{"formula": "RbFe3(SeO4)2(OH)6", "sg": "R-3m", "xc": "r2SCAN+U", "mean Bader charge (Rb) [e]": 0.89, "mean Bader charge (Fe) [e]": 2.01, "mean Bader charge (H) [e]": 0.61, "mean Bader charge (Se) [e]": 2.99, "mean Bader charge (O) [e]": -1.19}
{"formula": "YHf3Rh4", "sg": "R-3m", "xc": "r²SCAN", "mean Bader charge (Y) [e]": 1.67, "mean Bader charge (Hf) [e]": 1.60, "mean Bader charge (Rh) [e]": -1.61}
{"formula": "Rb2PbW3O12", "sg": "R-3m", "xc": "r²SCAN", "mean Bader charge (Rb) [e]": 0.92, "mean Bader charge (Pb) [e]": 2.24, "mean Bader charge (W) [e]": 3.19, "mean Bader charge (O) [e]": -1.14}
{"formula": "CsK2Al3F12", "sg": "R-3m", "xc": "r²SCAN", "mean Bader charge (Cs) [e]": 0.92, "mean Bader charge (K) [e]": 0.93, "mean Bader charge (Al) [e]": 2.64, "mean Bader charge (F) [e]": -0.89}
{"formula": "NiPdPtAl", "sg": "Pmmm", "xc": "r²SCAN", "mean Bader charge (Ni) [e]": 0.11, "mean Bader charge (Pd) [e]": -0.74, "mean Bader charge (Pt) [e]": -1.41, "mean Bader charge (Al) [e]": 2.04}
{"formula": "CsTlSb", "sg": "P-1", "xc": "r2SCAN+rVV10", "mean Bader charge (Cs) [e]": 0.71, "mean Bader charge (Tl) [e]": 0.01, "mean Bader charge (Sb) [e]": -0.71}
{"formula": "In2WO6", "sg": "P4_2/mnm", "xc": "r²SCAN", "mean Bader charge (In) [e]": 2.05, "mean Bader charge (W) [e]": 3.21, "mean Bader charge (O) [e]": -1.22}
{"formula": "CaRu2SiC", "sg": "Cmcm", "xc": "r²SCAN", "mean Bader charge (Ca) [e]": 1.43, "mean Bader charge (Ru) [e]": -0.32, "mean Bader charge (Si) [e]": 0.19, "mean Bader charge (C) [e]": -0.98}
{"formula": "Mn3RhPt4", "sg": "Cmmm", "xc": "r²SCAN", "mean Bader charge (Mn) [e]": 0.99, "mean Bader charge (Rh) [e]": -0.12, "mean Bader charge (Pt) [e]": -0.71}
{"formula": "Sc5Ge2", "sg": "C2/c", "xc": "r²SCAN", "mean Bader charge (Sc) [e]": 1.06, "mean Bader charge (Ge) [e]": -2.65}
{"formula": "KPuTe4", "sg": "P4/nbm", "xc": "r2SCAN+rVV10", "mean Bader charge (K) [e]": 0.80, "mean Bader charge (Pu) [e]": 1.56, "mean Bader charge (Te) [e]": -0.59}
{"formula": "spinel cadmium chromium selenide", "xc": "r²SCAN", "mean Bader charge (Cd) [e]": 0.82, "mean Bader charge (Cr) [e]": 1.29, "mean Bader charge (Se) [e]": -0.85}
{"formula": "CaLaPd2", "sg": "Pmc21", "xc": "r²SCAN", "mean Bader charge (Ca) [e]": 1.34, "mean Bader charge (La) [e]": 1.39, "mean Bader charge (Pd) [e]": -1.37}
{"formula": "Ba2AuPaTe5", "sg": "Cmc2_1", "xc": "r2SCAN+rVV10", "mean Bader charge (Ba) [e]": 1.39, "mean Bader charge (Au) [e]": -0.43, "mean Bader charge (Pa) [e]": 1.89, "mean Bader charge (Te) [e]": -0.85}
{"formula": "Ta3Nb4In", "sg": "P4/mmm", "xc": "r²SCAN", "mean Bader charge (Ta) [e]": -0.09, "mean Bader charge (Nb) [e]": 0.22, "mean Bader charge (In) [e]": -0.59}
{"formula": "Ag2Au8Al", "sg": "C2/m", "xc": "r²SCAN", "mean Bader charge (Ag) [e]": 0.25, "mean Bader charge (Au) [e]": -0.28, "mean Bader charge (Al) [e]": 1.77}
{"formula": "Sc3Zn3In2", "sg": "Cmcm", "xc": "r²SCAN", "mean Bader charge (Sc) [e]": 1.47, "mean Bader charge (Zn) [e]": -0.96, "mean Bader charge (In) [e]": -0.77}
{"formula": "Hf4AlAsN2", "sg": "P-6m2", "xc": "r²SCAN", "mean Bader charge (Hf) [e]": 1.60, "mean Bader charge (Al) [e]": -0.90, "mean Bader charge (As) [e]": -1.50, "mean Bader charge (N) [e]": -2.00}
{"formula": "PtAuSn2", "sg": "P-3m1", "xc": "r²SCAN", "mean Bader charge (Pt) [e]": -0.98, "mean Bader charge (Au) [e]": -0.63, "mean Bader charge (Sn) [e]": 0.81}
{"formula": "La3Pt2Al4", "sg": "C2/m", "xc": "r²SCAN", "mean Bader charge (La) [e]": 1.37, "mean Bader charge (Pt) [e]": -3.12, "mean Bader charge (Al) [e]": 0.53}
{"formula": "Cs3LaCe2Te6", "sg": "C2/m", "xc": "r2SCAN+rVV10", "mean Bader charge (Cs) [e]": 0.76, "mean Bader charge (La) [e]": 1.77, "mean Bader charge (Ce) [e]": 1.73, "mean Bader charge (Te) [e]": -1.25}
{"formula": "Ag4OF", "sg": "P2/m", "xc": "r²SCAN", "mean Bader charge (Ag) [e]": 0.43, "mean Bader charge (O) [e]": -0.99, "mean Bader charge (F) [e]": -0.75}
{"formula": "MgSn3Cl8", "sg": "C222", "xc": "r2SCAN+rVV10", "mean Bader charge (Mg) [e]": 1.74, "mean Bader charge (Sn) [e]": 1.35, "mean Bader charge (Cl) [e]": -0.72}
{"formula": "Na4NpSb3Te8", "sg": "R-3m", "xc": "r2SCAN+rVV10", "mean Bader charge (Na) [e]": 0.85, "mean Bader charge (Np) [e]": 1.66, "mean Bader charge (Sb) [e]": 0.73, "mean Bader charge (Te) [e]": -0.90}
{"formula": "LaScNi2P2", "sg": "P-3m1", "xc": "r²SCAN", "mean Bader charge (La) [e]": 1.51, "mean Bader charge (Sc) [e]": 1.66, "mean Bader charge (Ni) [e]": -0.36, "mean Bader charge (P) [e]": -1.23}
{"formula": "Mg2HfPd3", "sg": "Cmmm", "xc": "r²SCAN", "mean Bader charge (Mg) [e]": 1.58, "mean Bader charge (Hf) [e]": 1.65, "mean Bader charge (Pd) [e]": -1.61}
{"formula": "Na3POSe3", "sg": "Cmc21", "xc": "r²SCAN", "mean Bader charge (Na) [e]": 0.87, "mean Bader charge (P) [e]": 1.53, "mean Bader charge (O) [e]": -1.57, "mean Bader charge (Se) [e]": -0.85}
{"formula": "Fe3OF5", "sg": "P1", "xc": "r2SCAN+U", "mean Bader charge (Fe) [e]": 1.73, "mean Bader charge (O) [e]": -1.21, "mean Bader charge (F) [e]": -0.80}
{"formula": "C12H12Br2CdN2O2", "sg": "P-1", "xc": "r2SCAN+rVV10", "mean Bader charge (N) [e]": -1.24, "mean Bader charge (H) [e]": 0.07, "mean Bader charge (Cd) [e]": 1.16, "mean Bader charge (C) [e]": 0.33, "mean Bader charge (O) [e]": -1.12, "mean Bader charge (Br) [e]": -0.60}
{"formula": "LaCoGe3", "sg": "I4mm", "xc": "r²SCAN", "mean Bader charge (La) [e]": 1.51, "mean Bader charge (Co) [e]": -0.43, "mean Bader charge (Ge) [e]": -0.36}
{"formula": "Mn2Fe3Sn(PO4)6", "sg": "P1", "xc": "r2SCAN+U", "mean Bader charge (Mn) [e]": 1.77, "mean Bader charge (Fe) [e]": 2.06, "mean Bader charge (Sn) [e]": 2.75, "mean Bader charge (P) [e]": 3.90, "mean Bader charge (O) [e]": -1.50}
{"formula": "Rb2PdIBr3", "sg": "Amm2", "xc": "r2SCAN+rVV10", "mean Bader charge (Rb) [e]": 0.84, "mean Bader charge (Pd) [e]": 0.37, "mean Bader charge (I) [e]": -0.40, "mean Bader charge (Br) [e]": -0.55}